DFT results

formula & symmetry & case & theory & remark & ionization energy [eV] & observed \\
\hline
rock-salt NaCl & Fm-3m & (110) surface, 9.9 Å film & r2SCAN+D3(BJ) & - & 6.52 & NaCl (Fm-3m): ionisation energy 9 eV \\
ordered GeSe0.5Te0.5 & P21/m, #11 & free-standing 2D crystal, 2 layers & HSE06@PBE & doubtful: the cells may differ in a second way, such as a distortion that only some of them made, so their differences needn't come from the stated change & 4.34 & - \\